DFT results

hybrid DFT (HSE06) gives rock-salt MgSe (Fm-3m) an energy at which optical absorption first reaches 10 per micrometre of 4.592 eV, a reflectance at 589 nm of 18.51 %, a n(589 nm) of 2.510, an Im(ñ) at 589 nm of 0.000, a n(193 nm) of 3.011 and an Im(ñ) at 193 nm of 2.826. In experiments on it, the refractive index is 2.44 (rock salt, at 589 nm). mBJ predicts that Al2SeSTe (Cc) has an energy at which optical absorption first reaches 10 per micrometre of 3.483 eV, a reflectance at 589 nm of 17.67 %, a n(589 nm) of 2.451, an Im(ñ) at 589 nm of 0.000, a n(193 nm) of 2.253 and an Im(ñ) at 193 nm of 2.009. DFT (PBEsol) predicts that Sc2NbVO8 (Amm2) has an energy at which optical absorption first reaches 10 per micrometre of 3.731 eV, a reflectance at 589 nm of 16.11 %, a n(589 nm) of 2.341, an Im(ñ) at 589 nm of 0.000, a n(193 nm) of 2.175 and an Im(ñ) at 193 nm of 1.357. DFT (r2SCAN) gives CaHF (F-43m) an energy at which optical absorption first reaches 10 per micrometre of 5.536 eV, a reflectance at 589 nm of 6.375 %, a n(589 nm) of 1.675, an Im(ñ) at 589 nm of 0.000, a n(193 nm) of 1.725 and an Im(ñ) at 193 nm of 0.656. TASK predicts that CsICl6 (R-3m) has an energy at which optical absorption first reaches 10 per micrometre of 3.078 eV, a reflectance at 589 nm of 13.12 %, a n(589 nm) of 2.136, an Im(ñ) at 589 nm of 0.000, a n(193 nm) of 0.001 and an Im(ñ) at 193 nm of 1.182. DFT (r2SCAN) gives NaSbSe2 (C2/m) an energy at which optical absorption first reaches 10 per micrometre of 2.036 eV, a reflectance at 589 nm of 41.15 %, a n(589 nm) of 4.508, an Im(ñ) at 589 nm of 0.548, a n(193 nm) of 0.529 and an Im(ñ) at 193 nm of 1.545. DFT (r2SCAN) gives CaH4SeO6 (C2/c) an energy at which optical absorption first reaches 10 per micrometre of 5.815 eV, a reflectance at 589 nm of 6.279 %, a n(589 nm) of 1.669, an Im(ñ) at 589 nm of 0.000, a n(193 nm) of 1.976 and an Im(ñ) at 193 nm of 0.306. DFT (PBEsol) gives Y4N2SSe2 (C2/m) an energy at which optical absorption first reaches 10 per micrometre of 2.632 eV, a reflectance at 589 nm of 28.00 %, a n(589 nm) of 3.227, an Im(ñ) at 589 nm of 0.244, a n(193 nm) of 2.119 and an Im(ñ) at 193 nm of 1.779. DFT (PBEsol) predicts that SrCaNi4F12 (C2/m) has an energy at which optical absorption first reaches 10 per micrometre of 4.987 eV, a reflectance at 589 nm of 4.201 %, a n(589 nm) of 1.507, an Im(ñ) at 589 nm of 0.086, a n(193 nm) of 1.598 and an Im(ñ) at 193 nm of 0.313. hybrid DFT (HSE06) predicts that CsRb2Au3SbAs (Cm) has an energy at which optical absorption first reaches 10 per micrometre of 2.282 eV, a reflectance at 589 nm of 34.34 %, a n(589 nm) of 3.812, an Im(ñ) at 589 nm of 0.258, a n(193 nm) of 1.280 and an Im(ñ) at 193 nm of 1.306. optB88-vdW gives ZrS (zirconium monosulfide) (I41md) an energy at which optical absorption first reaches 10 per micrometre of 0.717 eV, a reflectance at 589 nm of 47.73 %, a n(589 nm) of 3.331, an Im(ñ) at 589 nm of 2.595, a n(193 nm) of 2.600 and an Im(ñ) at 193 nm of 2.237. DFT (r2SCAN) gives monoclinic gallium(III) sulfide an energy at which optical absorption first reaches 10 per micrometre of 3.670 eV, a reflectance at 589 nm of 19.65 %, a n(589 nm) of 2.593, an Im(ñ) at 589 nm of 0.000, a n(193 nm) of 2.616 and an Im(ñ) at 193 nm of 1.791. PBE0-1/3 gives Sn4Hg2SeS2Te3 (Pm) an energy at which optical absorption first reaches 10 per micrometre of 2.225 eV, a reflectance at 589 nm of 44.26 %, a n(589 nm) of 4.966, an Im(ñ) at 589 nm of 0.204, a n(193 nm) of 1.336 and an Im(ñ) at 193 nm of 2.050. DFT (PBEsol) predicts that cubic tin dioxide (Pa-3) has an energy at which optical absorption first reaches 10 per micrometre of 3.234 eV, a reflectance at 589 nm of 16.72 %, a n(589 nm) of 2.355, a n(193 nm) of 2.077 and an Im(ñ) at 193 nm of 1.097. As measured, SnO2 (P42/mnm) has a refractive index of 2 (at 589 nm). SOGGA predicts that LiAg3Cl4 (I-42m) has an energy at which optical absorption first reaches 10 per micrometre of 4.135 eV, a reflectance at 589 nm of 11.96 %, a n(589 nm) of 2.044, an Im(ñ) at 589 nm of 0.145, a n(193 nm) of 2.429 and an Im(ñ) at 193 nm of 0.506. DFT (r2SCAN) predicts that Lu4Zr3TiO14 (R-3m) has an energy at which optical absorption first reaches 10 per micrometre of 3.994 eV, a reflectance at 589 nm of 14.58 %, a n(589 nm) of 2.235, an Im(ñ) at 589 nm of 0.000, a n(193 nm) of 2.491 and an Im(ñ) at 193 nm of 0.815. DFT (PBEsol) predicts that La3LuW6O24 (P1) has an energy at which optical absorption first reaches 10 per micrometre of 4.015 eV, a reflectance at 589 nm of 15.63 %, a n(589 nm) of 2.308, an Im(ñ) at 589 nm of 0.000, a n(193 nm) of 2.095 and an Im(ñ) at 193 nm of 1.025. DFT (r2SCAN) gives Al3GaC3 (Pm) an energy at which optical absorption first reaches 10 per micrometre of 3.632 eV, a reflectance at 589 nm of 24.61 %, a n(589 nm) of 2.969, an Im(ñ) at 589 nm of 0.005, a n(193 nm) of 2.377 and an Im(ñ) at 193 nm of 2.113. DFT (PBEsol) predicts that Sc2Ge2O7 (scandium pyrogermanate) (Fd-3m) has an energy at which optical absorption first reaches 10 per micrometre of 4.507 eV, a reflectance at 589 nm of 15.25 %, a n(589 nm) of 2.282, an Im(ñ) at 589 nm of 0.000, a n(193 nm) of 2.308 and an Im(ñ) at 193 nm of 1.286. In experiments on Sc2Ge2O7 (C2/m), the refractive index is 1.847. DFT (PBEsol) gives Bi2SiO5 (Cmc21) an energy at which optical absorption first reaches 10 per micrometre of 4.241 eV, a reflectance at 589 nm of 17.22 %, a n(589 nm) of 2.419, an Im(ñ) at 589 nm of 0.000, a n(193 nm) of 2.547 and an Im(ñ) at 193 nm of 1.464. rev-vdW-DF2 gives Si2Sb2TeS5 (P1) an energy at which optical absorption first reaches 10 per micrometre of 1.686 eV, a reflectance at 589 nm of 44.40 %, a n(589 nm) of 4.605, an Im(ñ) at 589 nm of 1.308, a n(193 nm) of 1.726 and an Im(ñ) at 193 nm of 1.950. RS-DDH gives CsK3Te2Cl8I4 (P-4m2) an energy at which optical absorption first reaches 10 per micrometre of 3.643 eV, a reflectance at 589 nm of 12.88 %, a n(589 nm) of 2.120, an Im(ñ) at 589 nm of 0.000, a n(193 nm) of 1.480 and an Im(ñ) at 193 nm of 0.915. TASK gives Cu2HgGeTe2S2 (Fmm2) an energy at which optical absorption first reaches 10 per micrometre of 1.551 eV, a reflectance at 589 nm of 32.16 %, a n(589 nm) of 3.153, an Im(ñ) at 589 nm of 1.159, a n(193 nm) of 2.150 and an Im(ñ) at 193 nm of 1.542. DFT (r2SCAN) predicts that Sn2Ge3STe4 (Cm) has an energy at which optical absorption first reaches 10 per micrometre of 0.821 eV, a reflectance at 589 nm of 71.40 %, a n(589 nm) of 4.491, an Im(ñ) at 589 nm of 5.715, a n(193 nm) of 1.327 and an Im(ñ) at 193 nm of 1.945. rSCAN predicts that β-molybdenum disilicide has an energy at which optical absorption first reaches 10 per micrometre of 1.306 eV, a reflectance at 589 nm of 54.73 %, a n(589 nm) of 5.337, an Im(ñ) at 589 nm of 2.645, a n(193 nm) of 2.528 and an Im(ñ) at 193 nm of 3.681. In the lab, MoSi2 (C11b, I4/mmm) shows a refractive index of 2.991 (single crystal, at 400 nm, along c, ellipsometry). hybrid DFT (HSE06) gives K3Na3Cd3SnPb2S12 (C2) an energy at which optical absorption first reaches 10 per micrometre of 2.857 eV, a reflectance at 589 nm of 16.95 %, a n(589 nm) of 2.400, an Im(ñ) at 589 nm of 0.000, a n(193 nm) of 2.163 and an Im(ñ) at 193 nm of 1.444. hybrid DFT (HSE06) predicts that Ag2SiS3 (Cmc21) has an energy at which optical absorption first reaches 10 per micrometre of 3.631 eV, a reflectance at 589 nm of 17.44 %, a n(589 nm) of 2.434, an Im(ñ) at 589 nm of 0.000, a n(193 nm) of 2.522 and an Im(ñ) at 193 nm of 1.267. mBJ gives Zn8SeTe7 (Pmm2) an energy at which optical absorption first reaches 10 per micrometre of 3.277 eV, a reflectance at 589 nm of 22.85 %, a n(589 nm) of 2.831 and a n(193 nm) of 1.888. SCAN gives Cd8S6TeSe (Pm) an energy at which optical absorption first reaches 10 per micrometre of 2.838 eV, a reflectance at 589 nm of 20.81 %, a n(589 nm) of 2.652, an Im(ñ) at 589 nm of 0.243, a n(193 nm) of 1.869 and an Im(ñ) at 193 nm of 1.778. TPSSh predicts that K3Na3Cd3Sn2PbS12 (C2) has an energy at which optical absorption first reaches 10 per micrometre of 2.817 eV, a reflectance at 589 nm of 16.22 %, a n(589 nm) of 2.349, an Im(ñ) at 589 nm of 0.000, a n(193 nm) of 2.135 and an Im(ñ) at 193 nm of 1.416. DFT (r2SCAN) predicts that In4Hf2SnO12 (P1) has an energy at which optical absorption first reaches 10 per micrometre of 4.254 eV, a reflectance at 589 nm of 12.86 %, a n(589 nm) of 2.118, an Im(ñ) at 589 nm of 0.000, a n(193 nm) of 2.347 and an Im(ñ) at 193 nm of 0.742. revPBE0 gives Ag4TiTe4 (I-42m) an energy at which optical absorption first reaches 10 per micrometre of 2.734 eV, a reflectance at 589 nm of 27.25 %, a n(589 nm) of 3.184, an Im(ñ) at 589 nm of 0.000, a n(193 nm) of 2.542 and an Im(ñ) at 193 nm of 1.344.